Zr₆NiGe₂ (P6̄2m) | LDA (remark: doubtful: it includes the strain energy of another functional's geometry) | enthalpy of formation: -0.61 eV/atom
NiAlPb (F4̄3m) | LDA | average DOS within approximately ±0.4 eV of the Fermi level: 0.373 states/eV per atom